HISS gives interstitial O near the interface of amorphous SiO2 on monolayer MoS2 (0.1 Å into the monolayer MoS2 from interface 1, bonded to 1 S at charge 0, bonded to 1 S at charge -2) (remark: one site in one model; shallow levels aren't counted) a stable charge state across the band gap of monolayer MoS₂ of 0.00 e.
HSE06 gives Cr on Sn's site in rutile SnO2 in P42/mnm (charge +2, spin 1, about C2v symmetry, nucleus: Sn with 6 O at 2.02 to 2.24 Å, 3.58 Å from the atom with the most spin, mean of 2 alike) (remark: the isotropic part lacks core polarization) an A(¹¹⁹Sn) principal value (smallest in magnitude) of -26.2 MHz, a principal ¹¹⁹Sn hyperfine coupling constant of intermediate magnitude of -26.2 MHz and a largest-magnitude principal value of the ¹¹⁹Sn hyperfine tensor of -28.8 MHz.
PBEsol on r²SCAN geometries predicts that La on Si's site in Ti5Si3 in P63/mcm (rich limits set by the pure elements or spontaneous vacancies, ignoring other compounds) (remark: not checked against measurements) has a dissolution energy of La from bulk La (Ti-rich) of 3.05 eV and a dissolution energy of La from bulk La (Si-rich) of 5.29 eV.
RPBE gives diffusion of the pair of substitutional Sb and a vacancy on Si sites along the coincidence interface of tetragonal MoSi2(110) with N-terminated TiN(111) (domain-matched at 4:9 surface unit cells, 0.1° twist, TiN carrying strains of 0.9% and 0.6%) (remark: the same calculation in r2SCAN missed its lab check; an idealized interface) a migration energy along [1̄11] of 2.28 eV, an Em (in-plane, ⊥ [1̄11]) of 2.28 eV, an excess migration barrier over bulk for the easiest direction of 1.39 eV and a migration barrier in the easiest direction minus the bulk's, plus the segregation energy of -0.43 eV.
PBEsol on HSE06 geometries gives Re_Si in quartz (silicon(IV) oxide) in P3₂21 (charge 0, spin 1/2, about C2 symmetry, nucleus: O with 1 Si at 1.62 Å and 1 Re at 1.89 Å, 1.89 Å from the atom with the most spin, mean of 2 alike) a ¹⁷O isotropic hyperfine coupling constant of -0.40 MHz, a ¹⁷O anisotropic hfi parameter (A∥ − a)/2 of -11.8 MHz, an eQV_zz/h at the ¹⁷O nucleus of -4.48 MHz and a Voronoi spin population of the atom of 0.078 electrons.
HSE06 ΔSCF on r²SCAN+rVV10 geometries predicts that a surface O atom (bonded to N of the adsorbate; 2.0 Å above the adsorbate-free surface's top heavy atom) beside reacted NF3 (split into NO (with O from the slab, with no bond to the surface) and 3 × F (on Ga)) on beta-Ga₂O₃ (010) (clean surface) (surface coverage 0.73 nm⁻²) (remark: its lab check passed, but had no case like this; the surface is metastable, as it has a lower form; other products may be lower; less sure, as electrons probably drifted into a level that the hole pulls down) has an O 1s BE (vs. E_vac of the adsorbate-free surface, one-point calibration to experiment) of 541.48 eV and an oxygen 1s core-electron binding energy shift (ΔCEBE) from the same level in the substrate of 5.19 eV.
HSE06 ΔSCF on r²SCAN+rVV10 geometries gives an In atom (in C2H6In; bonded to 2 C, and to 2 O of the surface) of the adsorbed product of the step O-H* + InMe3 → O-InMe2* + CH4 on hydroxylated h-La₂O₃(0001) with 10.0 OH nm⁻² (surface coverage 0.83 nm⁻²) (remark: its lab check passed, but had no case like this; one of several forms of this termination; the surface is metastable, as it has a lower form; its calibration, in a metal, may not carry over; the product may have lower forms; a little less sure, as it converged slowly) an In 3d5/2 BE (vs. E_vac of the adsorbate-free surface, one-point calibration to experiment) of 448.21 eV.
harmonic transition-state theory on r²SCAN+rVV10//rev-vdW-DF2 gives the reaction cyclo[C(CH₂)CCHCHCH]* → cyclo[C(CH)CCHCHCH]* + H* on Si-terminated ZrSi₂(021) (axes c < a < b) (remark: the same calculation in rev-vdW-DF2 missed its lab check on barriers; the barrier may be far too high, as the path may not begin at the reactant's lowest pose) a log10 of the rate constant of the forward reaction in s⁻¹ at 200 °C of 3.5, a log10 of the rate constant of the forward reaction in s⁻¹ at 300 °C of 5.3, a log10 of the rate constant of the forward reaction in s⁻¹ at 400 °C of 6.7 and a log10 of the reverse rate coefficient in s⁻¹ per surface site at 300 °C, for unit coverages of the reacting species of 0.9.
r²SCAN gives cleavage along a (0001) plane doped with Os at Ru sites in elemental ruthenium in P6₃/mmc (osmium sheet concentration 3.95/nm², equivalent to 1 in every 4 primitive planar cells, neutral supercell, split at an interlayer distance of 2.13 Å) (remark: not checked against measurements) an energy per unit cross-sectional area to cleave into two relaxed surfaces of 5.82 J/m^2.
PBEsol on HSE06 geometries predicts that a Si vacancy (charge 0; 3.5 Å into the Si0.5Ge0.5 from the interface; nearest its centre are Ge at 2.0 Å, Si at 2.0 Å and Si at 2.0 Å) in a stack of coherently strained Si₀.₅Ge₀.₅ on (001) silicon (remark: atoms' shifts narrowly missed their lab check; one small model of the interface) has an initial-state Si 2p XPS shift produced by the defect at a single atomic site 3.6 Å from its center of 0.26 eV, a defect-induced Ge 2p XPS binding energy shift in the initial-state approximation, averaged over 4 atoms located 3.9 Å from the center of the defect of -0.07 eV, a defect-induced Si 2p XPS binding energy shift in the initial-state approximation, averaged over 3 atoms located 3.9 Å from the center of the defect of -0.09 eV, an initial-state Si 2p XPS shift produced by the defect at a single atomic site 4.0 Å from its center of -0.09 eV and an initial-state Ge 2p XPS shift produced by the defect at a single atomic site 4.4 Å from its center of -0.02 eV.
RPBE//r²SCAN+rVV10 gives the reaction HBr(g) → Br(surface) + 1/2 H2(g) on Br/Nb(110) with 3.3 Br atoms nm⁻² adsorbed on the originally clean surface (in-plane supercell area: 0.92 nm2) (remark: r2SCAN+rVV10 missed its lab check) a mean energy of reaction for building up this coverage from zero of -2.28 eV.
TASK on r²SCAN geometries predicts that InN (P63mc) with Te on 1.39% of the N sites (4.5×10²⁰ cm⁻³) (periodic array of neutral dopants, at the undoped r2SCAN lattice, no spin-orbit coupling) (remark: not checked against measurements) has an EF − EC (undoped host with the same number of electrons in jellium) of 1.181 eV.